Computed values

[r²SCAN] BaRh2Ge2 (space group I4/mmm): density = 7.58 g/cm³, energy above competing phases = -102 meV/atom, cohesive energy = 4.96 eV/atom, states at Fermi level = 0.22 per eV per atom
[r²SCAN] BaMg2O3 (space group Immm, #71): density = 4.90 g/cm³, energy above competing phases = 46 meV/atom, cohesive energy = 5.19 eV/atom
[r²SCAN] Zr3SiC2 (space group P63/mmc, #194): density = 5.93 g/cm³, energy above competing phases = 76 meV/atom, cohesive energy = 7.08 eV/atom, states at Fermi level = 0.28 per eV per atom
[r²SCAN+rVV10] MgAlB4 (space group P6/mmm, #191): density = 2.95 g/cm³, energy above competing phases = -29 meV/atom, cohesive energy = 5.32 eV/atom, states at Fermi level = 0.11 per eV per atom
[r²SCAN+rVV10] K3TaO4 (space group Pnma, #62): density = 4.30 g/cm³, energy above competing phases = 15 meV/atom, cohesive energy = 5.29 eV/atom
[r²SCAN] LuAu3O6 (space group P3121, #152): density = 10.40 g/cm³, energy above competing phases = 15 meV/atom, cohesive energy = 4.26 eV/atom
[rev-vdW-DF2] GaS (gallium monosulfide) (space group C2/m, #12): density = 3.84 g/cm³, energy above competing phases = 29 meV/atom [observed: GaS (hexagonal, P63/mmc): density 3.75 g/cm³]
[r²SCAN+U+rVV10] Cu5Al5GeO12 (space group P2/m): density = 5.01 g/cm³, energy above competing phases = 44 meV/atom